At the a collision-limit estimate on CCSD(T)//PBE0-D3(BJ) level, the gas-phase reaction [Cu(OMe)]2 → 2 Cu(OMe) (remark: not checked against measurements; a large T1 diagnostic) shows an upper-limit estimate of log10(k_∞ / s⁻¹) at T = 200 °C of -6.9, an upper-limit estimate of log10(k_∞ / s⁻¹) at T = 300 °C of -2.6 and an upper-limit estimate of log10(k_∞ / s⁻¹) at T = 400 °C of 0.4.
At the a collision-limit estimate on CCSD(T)//PBE0-D3(BJ) level, the gas-phase reaction Ti(iPr)4 → Ti(iPr)3 + iPr (remark: not checked against measurements) shows an upper-limit estimate of log10(k_∞ / s⁻¹) at T = 200 °C of -8.0, an upper-limit estimate of log10(k_∞ / s⁻¹) at T = 300 °C of -3.1 and an upper-limit estimate of log10(k_∞ / s⁻¹) at T = 400 °C of 0.3.
According to a collision-limit estimate on ωB97M(2)//PBE0-D3(BJ), the gas-phase reaction SbCl3(NHMe2) → SbCl3 + HNMe2 (remark: not checked against measurements) has an upper-limit estimate of log10(k_∞ / s⁻¹) at T = 200 °C of 11.7 and an upper-limit estimate of log10(k_∞ / s⁻¹) at T = 300 °C of 12.9.
At the a collision-limit estimate on ωB97M-V//PBE0-D3(BJ) level, the gas-phase reaction Ta(NtBu)(OiPr)3 → Ta(NtBu)(OiPr)2 + OiPr (remark: not checked against measurements) shows an upper-limit estimate of log10(k_∞ / s⁻¹) at T = 200 °C of -31.5, an upper-limit estimate of log10(k_∞ / s⁻¹) at T = 300 °C of -22.2 and an upper-limit estimate of log10(k_∞ / s⁻¹) at T = 400 °C of -15.7.
According to a collision-limit estimate on CCSD(T)//PBE0-D3(BJ), the gas-phase reaction In(tfac) → In + tfac (tfac: trifluoroacetylacetonato) (remark: not checked against measurements; spin-orbit coupling is treated only roughly) has an upper-limit estimate of log10(k_∞ / s⁻¹) at T = 200 °C of -25.8, an upper-limit estimate of log10(k_∞ / s⁻¹) at T = 300 °C of -18.4 and an upper-limit estimate of log10(k_∞ / s⁻¹) at T = 400 °C of -13.1.
At the a collision-limit estimate on ωB97M(2)//PBE0-D3(BJ) level, the gas-phase reaction SnMe3(CH2Ph) → SnMe3 + CH2Ph (remark: not checked against measurements) shows an upper-limit estimate of log10(k_∞ / s⁻¹) at T = 200 °C of -8.7, an upper-limit estimate of log10(k_∞ / s⁻¹) at T = 300 °C of -3.8 and an upper-limit estimate of log10(k_∞ / s⁻¹) at T = 400 °C of -0.3.
According to a collision-limit estimate on ωB97M(2)//PBE0-D3(BJ), the gas-phase reaction Rh(hfac)(chd) → Rh(chd) + hfac (chd: 1,3-cyclohexadiene, hfac: hexafluoroacetylacetonato) (remark: not checked against measurements; a structure keeps a stray imaginary mode) has an upper-limit estimate of log10(k_∞ / s⁻¹) at T = 200 °C of -34.2, an upper-limit estimate of log10(k_∞ / s⁻¹) at T = 300 °C of -24.4 and an upper-limit estimate of log10(k_∞ / s⁻¹) at T = 400 °C of -17.5.
According to a collision-limit estimate on r²SCAN-D4//PBE0-D3(BJ), the gas-phase reaction SbH → Sb + H (remark: not checked against measurements) has an upper-limit estimate of log10(k_∞ / s⁻¹) at T = 200 °C of -12.4, an upper-limit estimate of log10(k_∞ / s⁻¹) at T = 300 °C of -7.6 and an upper-limit estimate of log10(k_∞ / s⁻¹) at T = 400 °C of -4.3.
At the a collision-limit estimate on ωB97M-V//PBE0-D3(BJ) level, the gas-phase reaction B(CH2tBu)Cl2 → BCl2 + CH2tBu (remark: not checked against measurements) shows an upper-limit estimate of log10(k_∞ / s⁻¹) at T = 200 °C of -28.0, an upper-limit estimate of log10(k_∞ / s⁻¹) at T = 300 °C of -19.6 and an upper-limit estimate of log10(k_∞ / s⁻¹) at T = 400 °C of -13.6.
At the a collision-limit estimate on PBE0-D3(BJ) level, the gas-phase reaction Al(OH)3 → Al(OH)2 + OH (remark: not checked against measurements) shows an upper-limit estimate of log10(k_∞ / s⁻¹) at T = 200 °C of -38.3, an upper-limit estimate of log10(k_∞ / s⁻¹) at T = 300 °C of -28.5 and an upper-limit estimate of log10(k_∞ / s⁻¹) at T = 400 °C of -21.6.
According to a collision-limit estimate on CCSD(T)//PBE0-D3(BJ), the gas-phase reaction [Li(NEtMe)]2 → 2 Li(NEtMe) (remark: not checked against measurements) has an upper-limit estimate of log10(k_∞ / s⁻¹) at T = 200 °C of -5.6, an upper-limit estimate of log10(k_∞ / s⁻¹) at T = 300 °C of -1.3 and an upper-limit estimate of log10(k_∞ / s⁻¹) at T = 400 °C of 1.8.
At the a collision-limit estimate on ωB97M-V//PBE0-D3(BJ) level, the gas-phase reaction ZnHEt → ZnEt + H (remark: not checked against measurements) shows an upper-limit estimate of log10(k_∞ / s⁻¹) at T = 200 °C of -19.5, an upper-limit estimate of log10(k_∞ / s⁻¹) at T = 300 °C of -13.2 and an upper-limit estimate of log10(k_∞ / s⁻¹) at T = 400 °C of -8.8.
According to a collision-limit estimate on CCSD(T)//PBE0-D3(BJ), the gas-phase reaction Sn(NH2)2 → Sn(NH2) + NH2 (remark: not checked against measurements) has an upper-limit estimate of log10(k_∞ / s⁻¹) at T = 200 °C of -17.0, an upper-limit estimate of log10(k_∞ / s⁻¹) at T = 300 °C of -11.0 and an upper-limit estimate of log10(k_∞ / s⁻¹) at T = 400 °C of -6.9.
According to a collision-limit estimate on ωB97M-V//PBE0-D3(BJ), the gas-phase reaction MoO2I2 → MoO2I + I (remark: not checked against measurements) has an upper-limit estimate of log10(k_∞ / s⁻¹) at T = 200 °C of -10.8, an upper-limit estimate of log10(k_∞ / s⁻¹) at T = 300 °C of -5.9 and an upper-limit estimate of log10(k_∞ / s⁻¹) at T = 400 °C of -2.5.
At the a collision-limit estimate on r²SCAN-D4//PBE0-D3(BJ) level, the gas-phase reaction GaMe2(NMe2) → GaMe(NMe2) + Me (remark: not checked against measurements) shows an upper-limit estimate of log10(k_∞ / s⁻¹) at T = 200 °C of -14.2, an upper-limit estimate of log10(k_∞ / s⁻¹) at T = 300 °C of -8.5 and an upper-limit estimate of log10(k_∞ / s⁻¹) at T = 400 °C of -4.5.
According to a collision-limit estimate on ωB97M-V//PBE0-D3(BJ), the gas-phase reaction NbF4(OiPr) → NbF4 + OiPr (remark: not checked against measurements) has an upper-limit estimate of log10(k_∞ / s⁻¹) at T = 200 °C of -23.4, an upper-limit estimate of log10(k_∞ / s⁻¹) at T = 300 °C of -15.9 and an upper-limit estimate of log10(k_∞ / s⁻¹) at T = 400 °C of -10.7.
At the a collision-limit estimate on ωB97M(2)//PBE0-D3(BJ) level, the gas-phase reaction AuMe(NMe3) → AuMe + NMe3 (remark: not checked against measurements) shows an upper-limit estimate of log10(k_∞ / s⁻¹) at T = 200 °C of 1.7, an upper-limit estimate of log10(k_∞ / s⁻¹) at T = 300 °C of 4.5 and an upper-limit estimate of log10(k_∞ / s⁻¹) at T = 400 °C of 6.4.
According to a collision-limit estimate on r²SCAN-D4//PBE0-D3(BJ), the gas-phase reaction Hf(OMe)4(py) → Hf(OMe)4 + pyridine (py: pyridine) (remark: not checked against measurements) has an upper-limit estimate of log10(k_∞ / s⁻¹) at T = 200 °C of 11.1, an upper-limit estimate of log10(k_∞ / s⁻¹) at T = 300 °C of 12.3 and an upper-limit estimate of log10(k_∞ / s⁻¹) at T = 400 °C of 13.1.
At the a collision-limit estimate on PBE0-D3(BJ) level, the gas-phase reaction [CuH]2 → 2 CuH (remark: not checked against measurements) shows an upper-limit estimate of log10(k_∞ / s⁻¹) at T = 200 °C of 1.6, an upper-limit estimate of log10(k_∞ / s⁻¹) at T = 300 °C of 3.9 and an upper-limit estimate of log10(k_∞ / s⁻¹) at T = 400 °C of 5.6.
According to a collision-limit estimate on CCSD(T)//PBE0-D3(BJ), the gas-phase reaction TaF5(NHMe2) → TaF5 + HNMe2 (remark: not checked against measurements) has an upper-limit estimate of log10(k_∞ / s⁻¹) at T = 200 °C of 1.6, an upper-limit estimate of log10(k_∞ / s⁻¹) at T = 300 °C of 4.5 and an upper-limit estimate of log10(k_∞ / s⁻¹) at T = 400 °C of 6.5.
According to a collision-limit estimate on CCSD(T)//PBE0-D3(BJ), the gas-phase reaction Sc(allyl)3 → Sc(allyl)2 + allyl (remark: not checked against measurements; the program warned about an electronic state) has an upper-limit estimate of log10(k_∞ / s⁻¹) at T = 200 °C of -14.4, an upper-limit estimate of log10(k_∞ / s⁻¹) at T = 300 °C of -8.5 and an upper-limit estimate of log10(k_∞ / s⁻¹) at T = 400 °C of -4.4.
At the a collision-limit estimate on ωB97M-V//PBE0-D3(BJ) level, the gas-phase reaction AlMe3(NH2Me) → AlMe3 + MeNH2 (remark: not checked against measurements) shows an upper-limit estimate of log10(k_∞ / s⁻¹) at T = 200 °C of 6.3, an upper-limit estimate of log10(k_∞ / s⁻¹) at T = 300 °C of 8.3 and an upper-limit estimate of log10(k_∞ / s⁻¹) at T = 400 °C of 9.7.
At the a collision-limit estimate on ωB97M(2)//PBE0-D3(BJ) level, the gas-phase reaction Zn(tBu)2 → Zn(tBu) + tBu (remark: not checked against measurements) shows an upper-limit estimate of log10(k_∞ / s⁻¹) at T = 200 °C of -6.8, an upper-limit estimate of log10(k_∞ / s⁻¹) at T = 300 °C of -2.1 and an upper-limit estimate of log10(k_∞ / s⁻¹) at T = 400 °C of 1.3.
According to a collision-limit estimate on ωB97M(2)//PBE0-D3(BJ), the gas-phase reaction BF3(NHMe2) → BF3 + HNMe2 (remark: not checked against measurements) has an upper-limit estimate of log10(k_∞ / s⁻¹) at T = 200 °C of 5.5, an upper-limit estimate of log10(k_∞ / s⁻¹) at T = 300 °C of 7.8 and an upper-limit estimate of log10(k_∞ / s⁻¹) at T = 400 °C of 9.3.
According to a collision-limit estimate on CCSD(T)//PBE0-D3(BJ), the gas-phase reaction Ni(CO)3(NMe3) → Ni(CO)2(NMe3) + CO (remark: not checked against measurements; the program warned about an electronic state) has an upper-limit estimate of log10(k_∞ / s⁻¹) at T = 200 °C of 5.6, an upper-limit estimate of log10(k_∞ / s⁻¹) at T = 300 °C of 7.9 and an upper-limit estimate of log10(k_∞ / s⁻¹) at T = 400 °C of 9.5.
According to a collision-limit estimate on ωB97M(2)//PBE0-D3(BJ), the gas-phase reaction Sn(OSiMe3)4 → Sn(OSiMe3)3 + OSiMe3 (remark: not checked against measurements) has an upper-limit estimate of log10(k_∞ / s⁻¹) at T = 200 °C of -24.8, an upper-limit estimate of log10(k_∞ / s⁻¹) at T = 300 °C of -16.9 and an upper-limit estimate of log10(k_∞ / s⁻¹) at T = 400 °C of -11.4.
At the a collision-limit estimate on CCSD(T)//PBE0-D3(BJ) level, the gas-phase reaction PCl2(NEtMe) → PCl2 + NEtMe (remark: not checked against measurements) shows an upper-limit estimate of log10(k_∞ / s⁻¹) at T = 200 °C of -13.8, an upper-limit estimate of log10(k_∞ / s⁻¹) at T = 300 °C of -7.9 and an upper-limit estimate of log10(k_∞ / s⁻¹) at T = 400 °C of -3.8.
At the a collision-limit estimate on CCSD(T)//PBE0-D3(BJ) level, the gas-phase reaction Ge(OEt)2 → Ge(OEt) + OEt (remark: not checked against measurements) shows an upper-limit estimate of log10(k_∞ / s⁻¹) at T = 200 °C of -23.2, an upper-limit estimate of log10(k_∞ / s⁻¹) at T = 300 °C of -15.7 and an upper-limit estimate of log10(k_∞ / s⁻¹) at T = 400 °C of -10.4.
At the a collision-limit estimate on CCSD(T)//PBE0-D3(BJ) level, the gas-phase reaction InMe(OH)2 → InMe(OH) + OH (remark: not checked against measurements) shows an upper-limit estimate of log10(k_∞ / s⁻¹) at T = 200 °C of -22.6, an upper-limit estimate of log10(k_∞ / s⁻¹) at T = 300 °C of -15.6 and an upper-limit estimate of log10(k_∞ / s⁻¹) at T = 400 °C of -10.6.
At the a collision-limit estimate on ωB97M(2)//PBE0-D3(BJ) level, the gas-phase reaction SnMe3(NH2) → SnMe2(NH2) + Me (remark: not checked against measurements) shows an upper-limit estimate of log10(k_∞ / s⁻¹) at T = 200 °C of -13.7, an upper-limit estimate of log10(k_∞ / s⁻¹) at T = 300 °C of -8.2 and an upper-limit estimate of log10(k_∞ / s⁻¹) at T = 400 °C of -4.3.
According to a collision-limit estimate on CCSD(T)//PBE0-D3(BJ), the gas-phase reaction AsH2(iPr) → AsH2 + iPr (remark: not checked against measurements) has an upper-limit estimate of log10(k_∞ / s⁻¹) at T = 200 °C of -8.4, an upper-limit estimate of log10(k_∞ / s⁻¹) at T = 300 °C of -3.7 and an upper-limit estimate of log10(k_∞ / s⁻¹) at T = 400 °C of -0.4.
At the a collision-limit estimate on r²SCAN-D4//PBE0-D3(BJ) level, the gas-phase reaction TeFCl → TeCl + F (remark: not checked against measurements; spin-orbit coupling is treated only roughly) shows an upper-limit estimate of log10(k_∞ / s⁻¹) at T = 200 °C of -22.1, an upper-limit estimate of log10(k_∞ / s⁻¹) at T = 300 °C of -15.5 and an upper-limit estimate of log10(k_∞ / s⁻¹) at T = 400 °C of -10.8.